[HSE06+D3(BJ)-ATM] Zn2SSe in #156, (11-20) facet, thickness t = 4.0 Å: theoretical band gap = 3.80 eV